Simulation summary

crystal & symmetry & method & result \\
\hline
CuCoY$_{2}$ & Amm2, #38 & r²SCAN & absolute value of the nuclear quadrupole coupling constant of copper 33.8 MHz; frequency of the uppermost Cu NQR line 17.0 MHz \\
MgNa$_{3}$Rb$_{3}$Br$_{8}$ & R$\bar{3}$m, #166 & r2SCAN+rVV10 & absolute value of the nuclear quadrupole coupling constant of sodium 0.815 MHz; frequency of the uppermost Na NQR line 0.409 MHz; electric field gradient V$_{zz}$ at Mg 0.151 ×10²¹ V/m²; magnesium electric field gradient (EFG) asymmetry parameter 0.00; absolute value of the nuclear quadrupole coupling constant of magnesium 0.726 MHz; frequency of the uppermost Mg NQR line 0.218 MHz \\
LaH$_{3}$S$_{3}$O$_{12}$ & P6$_{3}$, #173 & r²SCAN & absolute value of the nuclear quadrupole coupling constant of hydrogen 0.244 MHz; frequency of the uppermost H NQR line 0.191 MHz; electric field gradient V$_{zz}$ at S 4.69 ×10²¹ V/m²; sulfur electric field gradient (EFG) asymmetry parameter 0.16; absolute value of the nuclear quadrupole coupling constant of sulfur 7.87 MHz; frequency of the uppermost S NQR line 3.95 MHz \\
Ru$_{2}$Ba$_{3}$LiO$_{9}$ & Cmcm, #63 & r²SCAN & absolute value of the nuclear quadrupole coupling constant of ruthenium 70.4 MHz; frequency of the uppermost Ru NQR line 20.7 MHz \\
In$_{2}$Pt$_{2}$Ba & C2/c, #15 & r²SCAN & absolute value of the nuclear quadrupole coupling constant of indium 373 MHz; frequency of the uppermost In NQR line 59.1 MHz \\
Ga$_{2}$Co$_{4}$La$_{2}$Ca & C2/m, #12 & r²SCAN & absolute value of the nuclear quadrupole coupling constant of lanthanum 70.2 MHz; frequency of the uppermost La NQR line 14.0 MHz; electric field gradient V$_{zz}$ at Ga 9.21 ×10²¹ V/m²; gallium electric field gradient (EFG) asymmetry parameter 0.32; absolute value of the nuclear quadrupole coupling constant of gallium 38.1 MHz; frequency of the uppermost Ga NQR line 19.4 MHz \\
ZnPd$_{6}$Sb & P4/mmm, #123 & r²SCAN & absolute value of the nuclear quadrupole coupling constant of antimony 10.7 MHz; frequency of the uppermost Sb NQR line 3.22 MHz \\
OsLiNaCl$_{6}$ & P$\bar{3}$1c, #163 & r²SCAN & absolute value of the nuclear quadrupole coupling constant of lithium 0.017 MHz; frequency of the uppermost Li NQR line 0.008 MHz; electric field gradient V$_{zz}$ at Cl 18.1 ×10²¹ V/m²; chlorine electric field gradient (EFG) asymmetry parameter 0.33; absolute value of the nuclear quadrupole coupling constant of chlorine 35.7 MHz; frequency of the uppermost Cl NQR line 18.2 MHz \\
Pd$_{2}$V$_{5}$Ti & P$\bar{4}$m2, #115 & r²SCAN & absolute value of the nuclear quadrupole coupling constant of palladium 15.1 MHz; frequency of the uppermost Pd NQR line 4.54 MHz \\
VMg$_{2}$Tl$_{3}$F$_{9}$ & P$\bar{3}$m1, #164 & r2SCAN+U & absolute value of the nuclear quadrupole coupling constant of vanadium 0.112 MHz; frequency of the uppermost V NQR line 0.024 MHz \\
In$_{2}$Cu$_{2}$PtPdZr$_{2}$ & P$\bar{4}$m2, #115 & r²SCAN & absolute value of the nuclear quadrupole coupling constant of palladium 3.28 MHz; frequency of the uppermost Pd NQR line 0.985 MHz; electric field gradient V$_{zz}$ at In -0.66 ×10²¹ V/m²; indium electric field gradient (EFG) asymmetry parameter 0.97; absolute value of the nuclear quadrupole coupling constant of indium 12.2 MHz; frequency of the uppermost In NQR line 1.87 MHz \\
Mn$_{4}$Ti$_{3}$Hf & P4/mmm, #123 & r²SCAN & absolute value of the nuclear quadrupole coupling constant of manganese 3.62 MHz; frequency of the uppermost Mn NQR line 1.04 MHz \\